Relaxed structures from a DFT study of these cases, among others:
- the reaction HBr(g) → HBr(surface, split or whole) on initially bare hexagonal La2O3(0001), after adsorbing 0.8 HBr per nm²
- the reaction HBr(g) → HBr(surface, split or whole) on initially bare hexagonal La2O3(0001), after adsorbing 1.7 HBr per nm²
- the removal of one surface atom as H2O(g) on initially bare hexagonal La2O3(0001), after adsorbing 1.7 HBr per nm²
- the reaction HBr(g) → HBr(surface, split or whole) on initially bare hexagonal La2O3(0001), after adsorbing 3.3 HBr per nm²
- the removal of one surface atom as LaBr3(g) on initially bare hexagonal La2O3(0001), after adsorbing 3.3 HBr per nm²
- the removal of one surface atom as H2O(g) on initially bare hexagonal La2O3(0001), after adsorbing 3.3 HBr per nm²
- the reaction HBr(g) → HBr(surface, split or whole) on initially bare hexagonal La2O3(0001), after adsorbing 5.8 HBr per nm²
- the removal of one surface atom as LaBr3(g) on initially bare hexagonal La2O3(0001), after adsorbing 5.8 HBr per nm²

They can include metastable forms and reference structures, such as a clean host or a free molecule. Learned potentials proposed many of the starting structures, and made any amorphous part.

The surface at one coverage (BrHLa36O54), relaxed in r2SCAN+rVV10 with the first 45 atoms held:
92
Lattice="11.7859 0 0 -5.893 10.2069 0 0 0 30" pbc="T T F"
O 1.963 1.134 2
O 5.891 1.134 2
O 9.82 1.134 2
O -0.001 4.536 2
O 3.927 4.536 2
O 7.856 4.536 2
O -1.966 7.938 2
O 1.963 7.938 2
O 5.891 7.938 2
La -0.001 2.267 2.603
La 3.928 2.267 2.603
La 7.856 2.267 2.603
La -1.965 5.67 2.603
La 1.963 5.67 2.603
La 5.892 5.67 2.603
La -3.93 9.072 2.603
La -0.001 9.072 2.603
La 3.928 9.072 2.603
O 3.926 0 4.106
O 7.855 0 4.106
O 11.784 0 4.106
O 1.962 3.402 4.106
O 5.891 3.402 4.106
O 9.819 3.402 4.106
O -0.002 6.805 4.106
O 3.926 6.805 4.106
O 7.855 6.805 4.106
La 1.96 1.131 5.585
La 5.888 1.131 5.585
La 9.817 1.131 5.585
La -0.005 4.533 5.585
La 3.924 4.533 5.585
La 7.853 4.533 5.585
La -1.969 7.936 5.585
La 1.96 7.936 5.585
La 5.888 7.936 5.585
O -0.004 2.265 6.241
O 3.924 2.265 6.241
O 7.853 2.265 6.241
O -1.968 5.668 6.241
O 1.96 5.668 6.241
O 5.889 5.668 6.241
O -3.933 9.07 6.241
O -0.004 9.07 6.241
O 3.924 9.07 6.241
O 1.94 1.106 8.026
O 5.909 1.106 8.024
O 9.817 1.165 7.957
O 0.013 4.494 7.988
O 7.835 4.494 7.988
O 3.925 4.581 8.044
O 1.932 7.935 8.092
O 5.916 7.935 8.091
O -1.969 7.998 8.174
La -0.018 2.242 8.682
La 7.866 2.242 8.682
La 3.924 2.279 8.677
La -1.969 5.637 8.702
La 1.913 5.649 8.664
La 5.936 5.649 8.663
La 3.924 9.139 8.671
La -3.959 9.104 8.758
La 0.021 9.105 8.757
O 8.022 0.107 10.089
O 11.607 0.108 10.087
O -1.969 3.421 10.202
O -0.045 6.506 10.157
O 7.892 6.505 10.156
O 3.929 0.436 10.269
O 2.063 3.328 10.262
O 5.788 3.327 10.264
O 3.925 6.82 10.251
La 3.924 4.631 11.607
La 2.051 7.885 11.61
La 5.797 7.884 11.61
O -3.999 9.008 11.589
O 0.062 9.006 11.603
La 1.973 1.132 11.699
La 5.878 1.131 11.701
La 9.818 1.13 11.684
La -0.012 4.529 11.724
La 7.86 4.529 11.723
La -1.968 7.845 11.682
O 0.024 2.233 12.295
O 7.827 2.233 12.297
O 1.976 5.682 12.305
O 5.873 5.682 12.306
O 3.925 9.055 12.325
O -1.969 5.662 12.409
O 3.925 2.493 12.723
H 3.924 2.173 13.635
Br -1.979 9.895 14.066

The surface at one coverage (Br2H2La36O54), relaxed in r2SCAN+rVV10 with the first 45 atoms held:
94
Lattice="11.7859 0 0 -5.893 10.2069 0 0 0 30" pbc="T T F"
O 1.963 1.134 2
O 5.891 1.134 2
O 9.82 1.134 2
O -0.001 4.536 2
O 3.927 4.536 2
O 7.856 4.536 2
O -1.966 7.938 2
O 1.963 7.938 2
O 5.891 7.938 2
La -0.001 2.267 2.603
La 3.928 2.267 2.603
La 7.856 2.267 2.603
La -1.965 5.67 2.603
La 1.963 5.67 2.603
La 5.892 5.67 2.603
La -3.93 9.072 2.603
La -0.001 9.072 2.603
La 3.928 9.072 2.603
O 3.926 0 4.106
O 7.855 0 4.106
O 11.784 0 4.106
O 1.962 3.402 4.106
O 5.891 3.402 4.106
O 9.819 3.402 4.106
O -0.002 6.805 4.106
O 3.926 6.805 4.106
O 7.855 6.805 4.106
La 1.96 1.131 5.585
La 5.888 1.131 5.585
La 9.817 1.131 5.585
La -0.005 4.533 5.585
La 3.924 4.533 5.585
La 7.853 4.533 5.585
La -1.969 7.936 5.585
La 1.96 7.936 5.585
La 5.888 7.936 5.585
O -0.004 2.265 6.241
O 3.924 2.265 6.241
O 7.853 2.265 6.241
O -1.968 5.668 6.241
O 1.96 5.668 6.241
O 5.889 5.668 6.241
O -3.933 9.07 6.241
O -0.004 9.07 6.241
O 3.924 9.07 6.241
O 9.855 1.134 7.949
O 5.871 1.04 8.029
O 1.908 1.192 7.984
O -0.02 4.521 8.044
O 5.879 7.921 8.027
O 1.934 7.956 7.992
O -1.927 7.92 8.121
O 3.972 4.545 8.196
O 7.864 4.595 8.225
La 3.929 2.191 8.677
La 7.869 2.201 8.695
La -0.045 2.273 8.674
La 1.939 5.705 8.678
La 5.901 5.726 8.727
La -3.934 9.131 8.688
La 3.901 9.095 8.686
La -1.895 5.678 8.79
La 0.024 9.029 8.778
O 0.275 6.663 10.114
O 8.131 0.088 10.212
O 3.549 0.169 10.217
O 5.937 2.975 10.226
O 9.734 3.062 10.181
O 1.947 3.359 10.263
O 3.756 7.216 10.304
O -3.984 7.422 10.369
O 5.83 10.096 10.371
O 5.843 5.58 11.278
O -2.02 5.614 11.395
La 3.858 4.41 11.524
O -0.104 9.111 11.499
La 7.822 4.387 11.644
La 5.879 7.891 11.638
La 9.799 1.198 11.715
La 1.929 1.256 11.712
La 1.876 7.836 11.719
La 5.866 1.203 11.751
La 0.066 4.589 11.786
La -2.084 7.906 11.783
O 2.102 5.591 12.241
O 3.898 2.299 12.416
O -0.036 2.353 12.351
O 7.847 2.256 12.48
O 3.87 9.039 12.846
O -3.964 9.281 12.816
H -4.025 8.975 13.729
H 3.887 9.033 13.809
Br 7.462 6.372 14
Br -0.232 6.924 14.035

The surface at one coverage (Br4H4La36O54), relaxed in r2SCAN+rVV10 with the first 45 atoms held:
98
Lattice="11.7859 0 0 -5.893 10.2069 0 0 0 30" pbc="T T F"
O 1.963 1.134 2
O 5.891 1.134 2
O 9.82 1.134 2
O -0.001 4.536 2
O 3.927 4.536 2
O 7.856 4.536 2
O -1.966 7.938 2
O 1.963 7.938 2
O 5.891 7.938 2
La -0.001 2.267 2.603
La 3.928 2.267 2.603
La 7.856 2.267 2.603
La -1.965 5.67 2.603
La 1.963 5.67 2.603
La 5.892 5.67 2.603
La -3.93 9.072 2.603
La -0.001 9.072 2.603
La 3.928 9.072 2.603
O 3.926 0 4.106
O 7.855 0 4.106
O 11.784 0 4.106
O 1.962 3.402 4.106
O 5.891 3.402 4.106
O 9.819 3.402 4.106
O -0.002 6.805 4.106
O 3.926 6.805 4.106
O 7.855 6.805 4.106
La 1.96 1.131 5.585
La 5.888 1.131 5.585
La 9.817 1.131 5.585
La -0.005 4.533 5.585
La 3.924 4.533 5.585
La 7.853 4.533 5.585
La -1.969 7.936 5.585
La 1.96 7.936 5.585
La 5.888 7.936 5.585
O -0.004 2.265 6.241
O 3.924 2.265 6.241
O 7.853 2.265 6.241
O -1.968 5.668 6.241
O 1.96 5.668 6.241
O 5.889 5.668 6.241
O -3.933 9.07 6.241
O -0.004 9.07 6.241
O 3.924 9.07 6.241
O 3.967 4.553 7.928
O 1.925 1.171 8.027
O 0.014 4.489 8.044
O 5.939 1.101 8.093
O 9.747 1.089 8.079
O 5.948 7.875 8.118
O 1.935 8.008 8.092
O 7.826 4.595 8.164
O -1.969 7.92 8.433
La 3.891 2.317 8.743
La 7.876 2.318 8.706
La 2.002 5.631 8.735
La 5.794 5.633 8.697
La 3.995 9.034 8.702
La -0.003 9.093 8.69
La -0.067 2.216 8.803
La -1.879 5.545 8.767
La -3.983 9.212 8.774
O -1.982 3.437 10.038
O 5.916 10.13 10.011
O 3.753 6.603 10.219
O 2.444 3.706 10.273
O 3.76 0.514 10.403
O 5.529 3.268 10.382
O 0.523 6.365 10.561
O 7.799 1.814 11.083
O 6.308 5.886 11.148
O 0.225 9.213 11.099
O 3.492 9.259 11.065
O -2.259 5.894 11.246
O -3.937 8.662 11.3
O 0.127 2.294 11.352
La 7.895 4.277 11.602
La 4.089 4.677 11.626
La 5.622 8.04 11.641
La -1.819 8.081 11.741
La 1.859 0.881 11.838
La 5.734 1.164 11.823
La -0.208 4.489 11.802
La 1.956 7.816 11.847
La 9.895 1.176 11.86
O 9.697 3.415 13.104
O 3.921 6.795 13.072
O 5.834 10.034 13.141
O 3.876 0.003 13.181
Br 2.134 3.449 13.755
Br 5.997 3.546 13.917
H 3.897 6.672 14.027
Br -0.172 6.757 14.014
Br 1.974 10.177 13.976
H 3.986 0.021 14.138
H 9.583 3.461 14.059
H 5.746 10.037 14.099

The surface at one coverage (Br4H4La36O54), relaxed in r2SCAN+rVV10 with the first 45 atoms held:
98
Lattice="11.7859 0 0 -5.893 10.2069 0 0 0 30" pbc="T T F"
O 1.963 1.134 2
O 5.891 1.134 2
O 9.82 1.134 2
O -0.001 4.536 2
O 3.927 4.536 2
O 7.856 4.536 2
O -1.966 7.938 2
O 1.963 7.938 2
O 5.891 7.938 2
La -0.001 2.267 2.603
La 3.928 2.267 2.603
La 7.856 2.267 2.603
La -1.965 5.67 2.603
La 1.963 5.67 2.603
La 5.892 5.67 2.603
La -3.93 9.072 2.603
La -0.001 9.072 2.603
La 3.928 9.072 2.603
O 3.926 0 4.106
O 7.855 0 4.106
O 11.784 0 4.106
O 1.962 3.402 4.106
O 5.891 3.402 4.106
O 9.819 3.402 4.106
O -0.002 6.805 4.106
O 3.926 6.805 4.106
O 7.855 6.805 4.106
La 1.96 1.131 5.585
La 5.888 1.131 5.585
La 9.817 1.131 5.585
La -0.005 4.533 5.585
La 3.924 4.533 5.585
La 7.853 4.533 5.585
La -1.969 7.936 5.585
La 1.96 7.936 5.585
La 5.888 7.936 5.585
O -0.004 2.265 6.241
O 3.924 2.265 6.241
O 7.853 2.265 6.241
O -1.968 5.668 6.241
O 1.96 5.668 6.241
O 5.889 5.668 6.241
O -3.933 9.07 6.241
O -0.004 9.07 6.241
O 3.924 9.07 6.241
O 9.913 1.095 8.034
O 5.871 1.156 7.978
O 7.782 4.535 8.054
O -1.911 7.889 8.11
O 1.892 7.884 8.066
O 5.906 8.015 8.062
O 1.908 1.168 8.163
O 3.949 4.47 8.163
O 0.034 4.566 8.272
La 7.89 2.215 8.691
La -0.083 2.311 8.712
La -3.851 9.029 8.741
La 3.857 9.026 8.669
La 0.001 9.163 8.701
La 3.946 2.158 8.765
La -2.109 5.617 8.761
La 2.096 5.697 8.751
La 5.885 5.789 8.797
O 7.84 6.827 10.016
O 3.848 6.905 10.026
O 4.133 0.023 10.095
O 7.829 0.095 10.112
O 9.609 3.235 10.196
O 6.666 2.793 10.64
O 4.468 9.419 10.977
O 0.229 2.146 11.147
O 3.493 2.687 11.114
O 1.694 5.569 11.236
O 0.073 8.428 11.165
O -4.208 9.327 11.203
O -1.702 5.826 11.253
O 5.833 5.506 11.38
La 5.886 0.898 11.644
La -2.137 8.07 11.617
La 2.249 8.064 11.574
La 9.742 1.232 11.695
La 7.886 4.519 11.69
La 5.898 7.844 11.808
La -0.169 4.358 11.894
La 2.086 1.143 12.13
La 3.832 4.725 12.074
O 7.886 0.028 12.939
O 9.623 3.315 13.119
O -1.826 10.103 13.12
O 3.836 7.051 13.176
H 7.921 0.109 13.898
Br 5.972 3.096 13.896
Br -3.764 6.806 13.925
Br 11.531 0.026 13.996
H 9.509 3.273 14.074
H 3.914 7.229 14.119
H -1.733 10.108 14.078
Br 1.782 3.592 14.194

The surface at one coverage (Br7H7La36O54), relaxed in r2SCAN+rVV10 with the first 45 atoms held:
104
Lattice="11.7859 0 0 -5.893 10.2069 0 0 0 30" pbc="T T F"
O 1.963 1.134 2
O 5.891 1.134 2
O 9.82 1.134 2
O -0.001 4.536 2
O 3.927 4.536 2
O 7.856 4.536 2
O -1.966 7.938 2
O 1.963 7.938 2
O 5.891 7.938 2
La -0.001 2.267 2.603
La 3.928 2.267 2.603
La 7.856 2.267 2.603
La -1.965 5.67 2.603
La 1.963 5.67 2.603
La 5.892 5.67 2.603
La -3.93 9.072 2.603
La -0.001 9.072 2.603
La 3.928 9.072 2.603
O 3.926 0 4.106
O 7.855 0 4.106
O 11.784 0 4.106
O 1.962 3.402 4.106
O 5.891 3.402 4.106
O 9.819 3.402 4.106
O -0.002 6.805 4.106
O 3.926 6.805 4.106
O 7.855 6.805 4.106
La 1.96 1.131 5.585
La 5.888 1.131 5.585
La 9.817 1.131 5.585
La -0.005 4.533 5.585
La 3.924 4.533 5.585
La 7.853 4.533 5.585
La -1.969 7.936 5.585
La 1.96 7.936 5.585
La 5.888 7.936 5.585
O -0.004 2.265 6.241
O 3.924 2.265 6.241
O 7.853 2.265 6.241
O -1.968 5.668 6.241
O 1.96 5.668 6.241
O 5.889 5.668 6.241
O -3.933 9.07 6.241
O -0.004 9.07 6.241
O 3.924 9.07 6.241
O 1.989 1.127 8.049
O 5.916 1.113 8.001
O 9.774 1.109 7.976
O 3.892 4.522 8.05
O -0.004 4.579 7.984
O 7.872 4.593 8.109
O -2.012 7.882 8.143
O 1.967 7.952 8.055
O 5.936 7.942 8.171
La 1.952 5.683 8.649
La -0.047 2.244 8.652
La 3.975 2.204 8.709
La 7.859 2.282 8.69
La -1.921 5.603 8.73
La -3.898 9.145 8.711
La 3.927 9.095 8.731
La 5.819 5.619 8.763
La -0.019 9.092 8.768
O 5.814 3.367 9.807
O 7.835 0.157 9.96
O -0.039 6.76 10.044
O 3.961 6.762 9.988
O 4.015 0.024 10.164
O 1.548 3.451 10.22
O -0.122 0.387 10.275
O -1.476 3.202 10.289
H 6.475 3.317 10.546
H 3.25 6.961 10.633
H 2.401 3.19 10.676
H 0.717 6.876 10.669
H 2.161 9.712 10.663
O -4.045 8.743 11.152
O 3.673 2.543 11.33
O -2.345 5.827 11.263
O 7.615 2.58 11.442
O 6.04 5.717 11.511
O 3.496 9.01 11.629
La 1.879 0.922 11.66
La 9.755 1.272 11.739
La -0.185 4.646 11.711
O 1.963 6.121 11.677
La 5.717 1.185 11.842
O 0.204 9.073 11.785
La -1.938 8.046 11.861
La 5.69 8.088 11.973
La 3.904 4.743 12.052
La 7.891 4.633 12.522
O -0.058 0.233 13.032
La 1.853 8.089 13.015
O -1.739 3.345 13.12
Br 1.577 3.25 13.756
Br 3.722 0.107 13.929
H 0.02 0.335 13.988
H -1.451 3.269 14.037
Br 5.584 3.365 14.138
Br -4.044 7.225 14.136
Br 7.978 0.635 14.224
Br -0.487 6.504 14.182
Br 4.163 6.787 14.405

The surface at one coverage (Br9H9La36O54), relaxed in r2SCAN+rVV10 with the first 45 atoms held:
108
Lattice="11.7859 0 0 -5.893 10.2069 0 0 0 30" pbc="T T F"
O 1.963 1.134 2
O 5.891 1.134 2
O 9.82 1.134 2
O -0.001 4.536 2
O 3.927 4.536 2
O 7.856 4.536 2
O -1.966 7.938 2
O 1.963 7.938 2
O 5.891 7.938 2
La -0.001 2.267 2.603
La 3.928 2.267 2.603
La 7.856 2.267 2.603
La -1.965 5.67 2.603
La 1.963 5.67 2.603
La 5.892 5.67 2.603
La -3.93 9.072 2.603
La -0.001 9.072 2.603
La 3.928 9.072 2.603
O 3.926 0 4.106
O 7.855 0 4.106
O 11.784 0 4.106
O 1.962 3.402 4.106
O 5.891 3.402 4.106
O 9.819 3.402 4.106
O -0.002 6.805 4.106
O 3.926 6.805 4.106
O 7.855 6.805 4.106
La 1.96 1.131 5.585
La 5.888 1.131 5.585
La 9.817 1.131 5.585
La -0.005 4.533 5.585
La 3.924 4.533 5.585
La 7.853 4.533 5.585
La -1.969 7.936 5.585
La 1.96 7.936 5.585
La 5.888 7.936 5.585
O -0.004 2.265 6.241
O 3.924 2.265 6.241
O 7.853 2.265 6.241
O -1.968 5.668 6.241
O 1.96 5.668 6.241
O 5.889 5.668 6.241
O -3.933 9.07 6.241
O -0.004 9.07 6.241
O 3.924 9.07 6.241
O 1.968 1.136 8.017
O 5.896 1.136 8.017
O 9.825 1.136 8.017
O 0.004 4.538 8.017
O 3.932 4.538 8.017
O 7.861 4.538 8.017
O -1.961 7.94 8.017
O 1.968 7.94 8.017
O 5.896 7.94 8.017
La -0.015 2.259 8.685
La 3.914 2.259 8.685
La 7.842 2.259 8.685
La -1.979 5.662 8.685
La 1.949 5.662 8.685
La 5.878 5.662 8.685
La -3.943 9.064 8.685
La -0.015 9.064 8.685
La 3.914 9.064 8.685
O 0.128 0.074 10.034
O 4.057 0.074 10.034
O 7.985 0.074 10.034
O -1.836 3.476 10.034
O 2.093 3.476 10.034
O 6.021 3.476 10.034
O -3.8 6.878 10.034
O 0.128 6.878 10.034
O 4.057 6.878 10.034
H 1.43 3.093 10.665
H 5.359 3.093 10.665
H 9.287 3.093 10.665
H -0.534 6.496 10.665
H 3.394 6.496 10.665
H 7.323 6.496 10.665
H -2.499 9.898 10.665
H 1.43 9.898 10.665
H 5.359 9.898 10.665
O 0.638 2.636 12.029
O 4.567 2.636 12.029
O 8.495 2.636 12.029
O -1.326 6.039 12.029
O 2.602 6.039 12.029
O 6.531 6.039 12.029
O -3.291 9.441 12.029
O 0.638 9.441 12.029
O 4.567 9.441 12.029
La 0.687 0.396 12.658
La 4.615 0.396 12.658
La 8.544 0.396 12.658
La -1.278 3.799 12.658
La 2.651 3.798 12.658
La 6.58 3.799 12.658
La -3.242 7.201 12.658
La 0.687 7.201 12.658
La 4.615 7.201 12.658
Br 2.638 1.523 14.707
Br 6.567 1.523 14.707
Br 10.496 1.523 14.707
Br 0.674 4.925 14.707
Br 4.603 4.925 14.707
Br 8.531 4.925 14.707
Br -1.29 8.327 14.707
Br 2.638 8.327 14.707
Br 6.567 8.328 14.707

The surface at one coverage (Br9H9La36O54), relaxed in r2SCAN+rVV10 with the first 45 atoms held:
108
Lattice="11.7859 0 0 -5.893 10.2069 0 0 0 30" pbc="T T F"
O 1.963 1.134 2
O 5.891 1.134 2
O 9.82 1.134 2
O -0.001 4.536 2
O 3.927 4.536 2
O 7.856 4.536 2
O -1.966 7.938 2
O 1.963 7.938 2
O 5.891 7.938 2
La -0.001 2.267 2.603
La 3.928 2.267 2.603
La 7.856 2.267 2.603
La -1.965 5.67 2.603
La 1.963 5.67 2.603
La 5.892 5.67 2.603
La -3.93 9.072 2.603
La -0.001 9.072 2.603
La 3.928 9.072 2.603
O 3.926 0 4.106
O 7.855 0 4.106
O 11.784 0 4.106
O 1.962 3.402 4.106
O 5.891 3.402 4.106
O 9.819 3.402 4.106
O -0.002 6.805 4.106
O 3.926 6.805 4.106
O 7.855 6.805 4.106
La 1.96 1.131 5.585
La 5.888 1.131 5.585
La 9.817 1.131 5.585
La -0.005 4.533 5.585
La 3.924 4.533 5.585
La 7.853 4.533 5.585
La -1.969 7.936 5.585
La 1.96 7.936 5.585
La 5.888 7.936 5.585
O -0.004 2.265 6.241
O 3.924 2.265 6.241
O 7.853 2.265 6.241
O -1.968 5.668 6.241
O 1.96 5.668 6.241
O 5.889 5.668 6.241
O -3.933 9.07 6.241
O -0.004 9.07 6.241
O 3.924 9.07 6.241
O 1.946 1.134 7.979
O 5.889 1.112 8.025
O -0.009 4.503 7.968
O 3.926 4.543 8
O -1.995 7.949 7.986
O 1.975 7.943 8.004
O 9.837 1.15 8.111
O 7.854 4.543 8.137
O 5.902 7.943 8.126
La 0.059 2.304 8.605
La -1.88 5.717 8.599
La -3.884 9.122 8.59
La 3.958 2.277 8.738
La 7.751 2.198 8.753
La 5.782 5.604 8.753
La 1.944 5.702 8.761
La 0.044 9.006 8.804
La 3.834 9.032 8.754
O -0.056 6.718 9.899
O 3.752 0.066 10.029
O 1.93 3.406 9.986
O 5.741 3.364 10.127
O 3.818 6.773 10.123
O 1.912 10.175 10.066
H -1.474 9.745 10.559
H 2.3 2.919 10.761
Br 0.307 0.226 10.869
Br -1.613 3.601 10.864
Br -3.534 7.101 10.866
H 1.54 4.595 11.196
H 8.204 2.746 11.634
O -0.58 9.03 11.629
H 6.442 6.037 11.662
H 4.352 9.49 11.691
O 1.529 5.204 11.975
O 3.183 2.274 12.197
La -0.505 6.699 12.172
La 1.454 10.062 12.313
O 7.757 2.379 12.409
La 5.396 3.286 12.398
O 5.907 5.778 12.426
La 3.569 6.693 12.363
O 3.862 9.168 12.463
La -2.517 10.181 12.638
O 1.503 7.733 13.25
O -2.458 5.492 13.308
O -4.444 8.944 13.434
O 5.463 1.058 13.477
O -0.364 2.147 13.64
La 1.677 3.326 13.605
O 3.746 4.63 13.809
La 9.51 3.379 13.986
La 7.649 6.781 14.037
La 5.552 10.131 14.091
H 1.365 7.71 14.207
H 5.605 1.062 14.432
H 4.192 4.91 14.621
Br -1.522 8.268 14.83
Br 8.638 0.621 15.239
Br 6.825 4.073 15.336
Br 0.038 5.064 15.363
Br 4.851 7.425 15.352
Br 2.287 1.116 15.502

The surface at one coverage (Br14H14La36O54), relaxed in r2SCAN+rVV10 with the first 45 atoms held:
118
Lattice="11.7859 0 0 -5.893 10.2069 0 0 0 30" pbc="T T F"
O 1.963 1.134 2
O 5.891 1.134 2
O 9.82 1.134 2
O -0.001 4.536 2
O 3.927 4.536 2
O 7.856 4.536 2
O -1.966 7.938 2
O 1.963 7.938 2
O 5.891 7.938 2
La -0.001 2.267 2.603
La 3.928 2.267 2.603
La 7.856 2.267 2.603
La -1.965 5.67 2.603
La 1.963 5.67 2.603
La 5.892 5.67 2.603
La -3.93 9.072 2.603
La -0.001 9.072 2.603
La 3.928 9.072 2.603
O 3.926 0 4.106
O 7.855 0 4.106
O 11.784 0 4.106
O 1.962 3.402 4.106
O 5.891 3.402 4.106
O 9.819 3.402 4.106
O -0.002 6.805 4.106
O 3.926 6.805 4.106
O 7.855 6.805 4.106
La 1.96 1.131 5.585
La 5.888 1.131 5.585
La 9.817 1.131 5.585
La -0.005 4.533 5.585
La 3.924 4.533 5.585
La 7.853 4.533 5.585
La -1.969 7.936 5.585
La 1.96 7.936 5.585
La 5.888 7.936 5.585
O -0.004 2.265 6.241
O 3.924 2.265 6.241
O 7.853 2.265 6.241
O -1.968 5.668 6.241
O 1.96 5.668 6.241
O 5.889 5.668 6.241
O -3.933 9.07 6.241
O -0.004 9.07 6.241
O 3.924 9.07 6.241
O -0.027 4.537 7.949
O 1.949 1.126 7.999
O -1.975 7.921 7.954
O 1.962 7.938 8.029
O 5.884 1.138 8.056
O 9.835 1.132 8.117
O 3.928 4.525 8.054
O 7.894 4.55 8.079
O 5.903 7.952 8.108
La 0.075 2.32 8.599
La -1.882 5.721 8.605
La -3.842 9.116 8.608
La 7.777 2.231 8.696
La 5.824 5.62 8.698
La 3.848 9.018 8.706
La 1.922 5.632 8.776
La -0.053 9.055 8.775
La 3.882 2.245 8.938
O 1.774 3.416 9.959
O 5.932 3.42 9.954
O 3.863 6.763 10.028
O -2.048 10.057 9.987
O 1.905 10.137 10.038
O -0.086 6.763 10.07
Br 0.348 0.177 10.922
H 8.138 0.275 10.875
H 6.13 3.527 10.893
Br -1.566 3.681 10.891
H 4.269 6.903 10.895
Br -3.581 6.978 10.862
H 2.592 6.076 11.525
H 0.745 9.376 11.451
O 3.707 2.196 11.619
H 4.353 2.858 11.893
La 1.485 3.094 12.184
O 2.015 5.697 12.21
O 0.131 9.079 12.151
La -2.375 10.012 12.237
La -0.361 6.609 12.272
H 10.487 1.643 12.607
Br 7.773 2.08 12.673
H 8.561 5.082 12.689
H 6.704 8.085 12.662
Br 5.617 5.388 12.797
Br 3.634 8.78 12.833
O -0.695 1.92 13.312
H 5.416 1.768 13.381
O -2.634 5.363 13.404
O -4.563 8.5 13.365
O 2.109 1.036 13.841
O 0.074 4.604 13.785
O 5.032 1.056 13.917
O -1.773 8.153 13.913
O 2.744 3.72 14.204
La 1.071 9.818 14.283
La 3.2 6.046 14.407
La 0.144 0.024 14.514
H 0.247 5.111 14.593
O 1.159 7.381 14.604
La -1.905 3.454 14.712
H 1.932 3.71 14.752
H -1.407 8.312 14.797
La -3.781 6.84 14.868
H 0.57 7.141 15.347
La 3.454 1.775 15.581
Br 9.209 0.692 15.997
Br 7.242 4.112 15.989
Br 5.205 7.573 16.039
Br 0.489 2.476 16.439
Br -1.297 5.974 16.449
Br -3.715 9.39 16.672
Br -0.278 10.089 16.85
Br 3.534 4.5 17.037

The surface at one coverage (Br14H14La36O54), relaxed in r2SCAN+rVV10 with the first 45 atoms held:
118
Lattice="11.7859 0 0 -5.893 10.2069 0 0 0 30" pbc="T T F"
O 1.963 1.134 2
O 5.891 1.134 2
O 9.82 1.134 2
O -0.001 4.536 2
O 3.927 4.536 2
O 7.856 4.536 2
O -1.966 7.938 2
O 1.963 7.938 2
O 5.891 7.938 2
La -0.001 2.267 2.603
La 3.928 2.267 2.603
La 7.856 2.267 2.603
La -1.965 5.67 2.603
La 1.963 5.67 2.603
La 5.892 5.67 2.603
La -3.93 9.072 2.603
La -0.001 9.072 2.603
La 3.928 9.072 2.603
O 3.926 0 4.106
O 7.855 0 4.106
O 11.784 0 4.106
O 1.962 3.402 4.106
O 5.891 3.402 4.106
O 9.819 3.402 4.106
O -0.002 6.805 4.106
O 3.926 6.805 4.106
O 7.855 6.805 4.106
La 1.96 1.131 5.585
La 5.888 1.131 5.585
La 9.817 1.131 5.585
La -0.005 4.533 5.585
La 3.924 4.533 5.585
La 7.853 4.533 5.585
La -1.969 7.936 5.585
La 1.96 7.936 5.585
La 5.888 7.936 5.585
O -0.004 2.265 6.241
O 3.924 2.265 6.241
O 7.853 2.265 6.241
O -1.968 5.668 6.241
O 1.96 5.668 6.241
O 5.889 5.668 6.241
O -3.933 9.07 6.241
O -0.004 9.07 6.241
O 3.924 9.07 6.241
O 1.927 1.136 7.994
O 5.94 1.107 8.024
O -0.041 4.5 7.996
O 3.911 4.577 8.018
O 7.888 4.557 8.014
O -2.002 7.904 7.994
O 9.827 1.122 8.078
O 5.863 7.94 8.062
O 2.007 7.957 8.057
La 0.053 2.279 8.693
La 7.804 2.296 8.675
La 1.901 5.631 8.717
La 5.875 5.608 8.662
La -1.921 5.691 8.673
La -0.059 9.032 8.731
La -3.897 9.115 8.661
La 3.928 9.075 8.677
La 3.943 2.27 8.794
O 5.976 3.478 9.833
O -2.013 10.202 9.771
O 1.948 3.405 9.92
O 0.011 6.731 9.851
H 5.754 3.215 10.749
H -1.903 10.161 10.736
Br 0.08 0.005 10.832
Br 7.799 6.822 10.759
H -0.182 6.939 10.783
Br 7.834 0.036 10.853
H 1.926 3.291 10.881
Br -1.953 3.434 10.895
Br 3.87 6.727 10.915
Br 4.618 2.034 12.237
H 7.44 4.626 12.186
Br -1.183 8.419 12.32
H 4.023 10.083 12.771
H 7.596 1.771 13.033
H 3.917 4.271 13.042
H 1.627 8.784 12.998
O 7.532 4.717 13.14
Br 0.878 2.619 13.474
O 4.134 9.873 13.704
H 2.927 0.116 13.844
O 1.851 8.348 13.831
O 4.129 4.737 13.864
O 7.815 1.972 13.955
O -1.495 5.776 14.046
La -3.563 6.935 13.992
H -0.38 10.017 13.982
La 3.936 7.139 14.207
La -2.029 3.652 14.27
O 6.185 7.852 14.27
O -3.276 9.839 14.625
La 5.997 3.502 14.786
O -0.131 9.938 14.917
La 0.078 7.111 15.041
La -5.694 10.011 15.032
O 2.019 6.033 15.16
La 8.218 0.088 15.432
O 7.977 4.781 15.541
O 10.17 1.601 15.729
O 4.094 2.402 15.671
La 2.421 3.963 15.807
O 4.117 8.786 16.104
La 4.183 0.37 16.495
H 8.112 4.958 16.48
H 10.426 1.969 16.586
Br -0.438 4.504 16.879
Br 4.855 5.548 16.88
Br -2.716 7.65 16.85
H 4.119 8.309 16.943
Br 6.861 2.04 17.379
Br 1.441 1.278 17.525
Br 0.86 8.603 17.622
